{"formula": "amorphous InGaZnO4", "case": "Ga atom (bonded to 4 O; 3.37 Å from the defect) at an O vacancy (charge 0; the missing O was bonded to 2 In and 1 Zn; nearest metals In at 1.7 Å, In at 2.0 Å, Zn at 2.6 Å, Ga at 3.4 Å and Ga at 3.7 Å)", "xc": "r2SCAN", "remark": "such values missed their lab check; a learned potential made the glass", "quadrupole coupling C_Q of ⁷¹Ga [MHz]": -13.8, "field-gradient asymmetry η": 0.80}